HSE06-D3(BJ)//r2SCAN+rVV10 with a ωB97M-V cluster correction run on SiO2(101) surface in the α-cristobalite phase with a silanol number of 4.9 OH/nm² (single silanols), etch step (*O)3SiF + HF(g) + MeOH(g) → (*O)2SiF2 + *OH + CH3OH(g) (HF breaking the Si-O back bond, with MeOH as the proton's relay), periodic slab with a lateral area of 1.63 nm² (remark: not checked against measurements; a better way to the gas may need less) finished: desorption energy of the gas-phase product = 0.61 eV
rev-vdW-DF2//r2SCAN+rVV10 run on H-passivated Si(001)-(2×1), reaction H* + H* → H2(g) (recombinative desorption; both atoms leave one Ge atom) with both atoms from the first of two neighbouring top atoms that aren't dimerised (GeH-H and GeH-H), 2.36 nm² slab cell (remark: not checked against measurements; includes a rearrangement after desorption) finished: product desorption energy = -0.22 eV